Computed values

We ran hybrid DFT (HSE06) on Ag2TeS2Se(010) (Cmc2_1, orthorhombic) (4.2 Å thick film) and found that its theoretical band gap is 2.00 eV.